amorphous In-Ga-Zn oxide (In:Ga:Zn = 1:1:4), O atom (neighbours Ga at 1.86 Å (which has 4 O), Zn at 2.07 Å (4 O), Zn at 2.09 Å (4 O), In at 2.19 Å (5 O); 2.15 Å from the defect) at an O vacancy (charge 0; the missing O was bonded to 1 In, 1 Ga and 1 Zn; nearest metals In at 1.9 Å, Zn at 2.0 Å, Ga at 2.0 Å, Zn at 3.2 Å and Zn at 3.3 Å) by DFT (r2SCAN) (remark: such values missed their lab check; a learned potential made the glass; it may ionize in a larger cell) -> ¹⁷O quadrupole coupling constant (C_Q) -3.13 MHz, asymmetry parameter of the nuclear quadrupole interaction 0.54